## intermetallic AgCu4Bi in #216, Mg at the Ag position (Mg_{Ag}), site fraction 1/4
PET-OMat-S (machine-learned potential) results
substitution energy: -0.77 eV

## Cd2 S1 Se2 Zn1 in #6, Br at the Se position (Br_{Se}) (site 3 of 4), site fraction 1/8
PET-OMat-S (machine-learned potential) results
substitution energy: 0.29 eV

## ScCuSnS3 in P21/m, Pb substituting for Cu, 1 in 6
DFT-LDA results
remark: doubtful: it includes the strain energy of another functional's geometry
substitution energy: 2.27 eV

## F2 Li1 Mn3 S4 in #164, P at the S position (P_{S}) (3-fold site), site fraction 1/12
rVV10 results
substitution energy: 1.55 eV

## CdI2-type SnSe2, Bi at the Se position (Bi_{Se}), site fraction 1/18
PET-OMat-S+D3(BJ) (machine-learned potential) results
remark: doubtful: it relaxed to a cell whose proportions differ from the given one's by over 8%
substitution energy: 1.21 eV

## NaCl-type InSe, Lu at the In position (Lu_{In}), site fraction 1/16
rev-vdW-DF2 results
remark: doubtful: it includes the strain energy of another functional's geometry
substitution energy: -2.71 eV

## Cs2PdHgBr6 in I4/mmm, S substituting for Br (next to 1 Pd), 1 in 24
HSE06 hybrid DFT results
substitution energy: 1.94 eV

## Bi1 C1 La2 Mg1 in #123, In at the Mg position (In_{Mg}), site fraction 1/6
PET-MAD-S 1.6 (machine-learned potential) results
substitution energy: 0.60 eV

## magnesium phosphide Mg5P8 in #12, Na at the Mg position (Na_{Mg}) (site 3 of 3), site fraction 1/20
r2SCAN meta-GGA results
substitution energy: 1.29 eV

## Ni3AgCu2Sn2 in P-4m2, Zn substituting for Ag, 1 in 4
r²SCAN+SOC results
substitution energy: -0.36 eV

## indium gallium aluminum nitride InGa2Al4N7 in #160, Se at the N position (Se_{N}) (site 5 of 7), site fraction 1/21
HSE06 hybrid DFT results
remark: doubtful: it includes the strain energy of another functional's geometry
substitution energy: 4.04 eV

## intermetallic Au9Ga2Bi in #191, Cd at the Ga position (Cd_{Ga}), site fraction 1/6
r2SCAN meta-GGA results
remark: doubtful
substitution energy: 0.38 eV